tetragonal AlCo6Ge (space group P4/mmm) by r2SCAN meta-GGA => bulk modulus K 196 GPa
Cd2Sn2As3N (space group C2) by r2SCAN+rVV10 => bulk modulus K 69 GPa
triclinic Ag4TeSe5 (space group P1) by r2SCAN meta-GGA => bulk modulus K 14 GPa
PtBiSb (space group P213) by r2SCAN+rVV10 => bulk modulus K 109 GPa
cubic SrO (space group Pm-3m) by r2SCAN meta-GGA => bulk modulus K 102 GPa; vs experimental value: SrO (NaCl type, Fm-3m): bulk modulus 91 GPa (mean cation polyhedral modulus, equals crystal's by symmetry)
ZrB (space group R-3m) by r2SCAN+D4 => bulk modulus K 159 GPa
BaPd2Zn3 (space group P6/mmm) by r2SCAN+rVV10 => bulk modulus K 84 GPa
orthorhombic Ag5PtLa6 (space group Cmmm) by r2SCAN meta-GGA => bulk modulus K 59 GPa
tetragonal InBa2O3Br (space group P4/nmm) by r2SCAN meta-GGA => bulk modulus K 56 GPa
B27 TiSi by r2SCAN meta-GGA => bulk modulus K 155 GPa
BaSn2Bi (space group Cm) by r2SCAN meta-GGA => bulk modulus K 29 GPa
cubic Be3ZnTe4 (space group P-43m) by r2SCAN+rVV10 => bulk modulus K 59 GPa
tetragonal AlGa10ZnZr4 (space group P4mm) by r2SCAN+rVV10 => bulk modulus K 111 GPa
orthorhombic AlMgSi (space group Pnma) by GGA-PBEsol => bulk modulus K 71 GPa
Re4As5S4 (space group F-43m) by r2SCAN meta-GGA => bulk modulus K 103 GPa
monoclinic InPd2Sr2 (space group C2/c) by r2SCAN+rVV10 => bulk modulus K 58 GPa
BaMg2Au3 (space group P6/mmm) by r2SCAN meta-GGA => bulk modulus K 61 GPa
Er3CuAl3Ge2 (space group P-62m) by r2SCAN meta-GGA => bulk modulus K 94 GPa
cubic Ga5La3O12 (space group Ia-3d) by GGA-PBEsol => bulk modulus K 156 GPa
cubic SnFeMn6N2 (space group Fm-3m) by r2SCAN meta-GGA => bulk modulus K 130 GPa
tetragonal AlCr4 (space group I4/m) by r2SCAN meta-GGA => bulk modulus K 114 GPa
pyrochlore Ir2Cd2O7 by r2SCAN meta-GGA => bulk modulus K 191 GPa
orthorhombic TcSb2 (space group Pnnm) by r2SCAN meta-GGA => bulk modulus K 113 GPa
orthorhombic HfO2 (space group Pbcn) by r2SCAN meta-GGA => bulk modulus K 191 GPa; vs experimental value: HfO2 (PbCl2 type, Pnma): bulk modulus 340 GPa